Calculated properties

At the DFT (PBEsol) level, CaSn<sub>2</sub>Sb [P4/mmm] (-3% biaxial strain in the (001) plane) (remark: doubtful) shows a mean Fermi velocity ⟨v<sub>F</sub>⟩ of 7.852 10⁵ m/s and a strain energy of 14.75 meV/atom.
At the SCAN+rVV10 level, La2InGe [P4/mmm] (remark: doubtful) shows a mean Fermi velocity ⟨v<sub>F</sub>⟩ of 3.736 10⁵ m/s.
According to TASK, SrSbAs [P3m1] (on the lattice of BaSbAs) (remark: doubtful) has a mean Fermi velocity ⟨v<sub>F</sub>⟩ of 5.606 10⁵ m/s.
According to r2SCAN+D3(BJ), orthorhombic CuTe (+4.5% biaxial strain in the (001) plane, other dimensions held) has a mean Fermi velocity ⟨v<sub>F</sub>⟩ of 6.381 10⁵ m/s, a strain energy of 25.50 meV/atom and an average in-plane stress (tensile positive) of 3.538 GPa.
At the DFT (LDA) level, MgPt2Zn [P4/mmm] (remark: doubtful) shows a mean Fermi velocity ⟨v<sub>F</sub>⟩ of 8.382 10⁵ m/s.
At the r2SCAN+SOC level, beta-ZrSi [Cmcm] (-1.2% uniaxial strain along [010]) (remark: doubtful) shows a mean Fermi velocity ⟨v<sub>F</sub>⟩ of 4.737 10⁵ m/s.
According to HSE12, ScZrRuCu [P4mm] (remark: doubtful) has a mean Fermi velocity ⟨v<sub>F</sub>⟩ of 5.624 10⁵ m/s.
According to HISS, NiPt [Pm-3m] (remark: doubtful) has a mean Fermi velocity ⟨v<sub>F</sub>⟩ of 4.932 10⁵ m/s.
According to r2SCAN+SOC, ZnRh2In [Fm-3m] (on the lattice of LiRh2In) (remark: doubtful) has a mean Fermi velocity ⟨v<sub>F</sub>⟩ of 7.035 10⁵ m/s.
At the DFT (PBEsol) level, MgZrNi2 [Amm2] (remark: doubtful) shows a mean Fermi velocity ⟨v<sub>F</sub>⟩ of 2.948 10⁵ m/s.
According to DFT (PBEsol), ordered AgSi<sub>0.5</sub>Sn<sub>0.5</sub> [P4/mmm] (on the lattice of Ag2GaSn) (remark: doubtful) has a mean Fermi velocity ⟨v<sub>F</sub>⟩ of 10.16 10⁵ m/s.
According to hybrid DFT (HSE06), Al2In [C2/m] (remark: doubtful) has a mean Fermi velocity ⟨v<sub>F</sub>⟩ of 14.63 10⁵ m/s.
At the DFT (PBEsol) level, MgLaSn<sub>2</sub> [P4/mmm] (remark: doubtful) shows a mean Fermi velocity ⟨v<sub>F</sub>⟩ of 6.040 10⁵ m/s.
At the DFT (PBEsol) level, Sr<sub>2</sub>MgAl [P4mm] shows a mean Fermi velocity ⟨v<sub>F</sub>⟩ of 3.656 10⁵ m/s.
At the DFT (PBEsol) level, BaGeSi [P-6m2] (remark: doubtful) shows a mean Fermi velocity ⟨v<sub>F</sub>⟩ of 4.941 10⁵ m/s.
At the AM05 level, IrPt<sub>3</sub> [Pm-3m] (on the lattice of IrRh3) (remark: doubtful) shows a mean Fermi velocity ⟨v<sub>F</sub>⟩ of 4.050 10⁵ m/s.